kalsilite AlKSiO₄ (P31c), germanium incorporated on the silicon sublattice, sublattice concentration 1/6
functional: HSE06@PBE
calculated maximum bandgap in the neighbourhood of the Fermi energy: 6.200 eV
calculated ε(lowest unoccupied) − ε(highest occupied): 6.200 eV

Ge₂Si (Pm), neutral silicon vacancy defect (site 4 of 4), cell size N_atoms = 24
functional: GGA-PBEsol
remark: doubtful
net spin magnetization integrated over the cell: 0.138 μB
largest local magnetic moment (spin contribution): 0.037 μB

gamma′-AlCu₃
functional: LDA
DOS within ~0.2 eV of E_F: 0.324 states/eV per atom

Co2PtPd (Pmmm)
functional: GGA-PBEsol
DOS within ~0.2 eV of E_F: 1.277 states/eV per atom
average Fermi velocity: 2.746 10⁵ m/s
spin polarization near the Fermi level: -72.62 %
largest local magnetic moment (spin contribution): 1.898 μB

NaLiSe (F-43m)
functional: GGA-PBE
V/N: 22.8 Å³ per atom

AgCo(11-20) surface (R-3m), 8.1-Å-thick slab
functional: WC
vacuum work function: 3.95 eV

beta-germanium nitride(0001) surface (P6₃/m), 7.7-Å-thick slab
functional: revPBE+D3(BJ)
IP: 5.84 eV

Al₅Co₄Nb₂Ti (Pm)
functional: SevenNet-0 (machine-learned potential)
polycrystalline shear modulus in the Voigt-Reuss-Hill approximation: 46.00 GPa
modulus of elasticity (Hill average): 125.3 GPa
Γ-point frequency of the computational cell's topmost phonon branch: 363.8 cm⁻¹
enthalpy of mixing ΔH_mix from the Pm end members Ti₃Co₄Al₅ and Nb₃Co₄Al₅: 2.527 meV per atom

c-boron nitride(110) surface, 3.8-Å-thick slab
functional: GGA-PBEsol
conduction band minimum below the vacuum level: 5.88 eV
measured: BN (cubic, F-43m): electron affinity = -0.3 eV

CdHg2Te3 (Imm2), (010) surface, 6.9 Å film
functional: r²SCAN
IP: 5.29 eV

SnGeSe₄ (P2/m), nanosheet, 2 layers thick
functional: rev-vdW-DF2
vacuum work function: 5.88 eV

Pb₃CuZr₅ (P6₃/mcm), gold incorporated on the copper sublattice, sublattice concentration 1/4
functional: r²SCAN
DOS within ~0.4 eV of E_F: 0.722 states/eV per atom

Si5C4Ge (Cm), neutral Si vacancy (next to 2 C), 30-atom cell
functional: r²SCAN
DOS within ~0.4 eV of E_F: 0.131 states/eV per atom

CoSi₂ (cobalt disilicide) (R-3m), with -1% equibiaxial strain applied parallel to (111)
functional: GGA-PBEsol
DOS within ~0.4 eV of E_F: 0.364 states/eV per atom

corundum-type In2O3 (R-3c), (0001) surface, 4.9 Å film
functional: PBE0@PBE
calculated energy gap: 3.27 eV
measured: bulk In2O3 (corundum (α), R-3c): optical gap = 3.7 eV

SnNbSeS₃ (Pm)
functional: LDA
remark: doubtful: it includes the strain energy of another functional's geometry
enthalpy of mixing ΔH_mix from the P2/m end members NbSnS₄ and NbSnSe₄: -0.482 meV per atom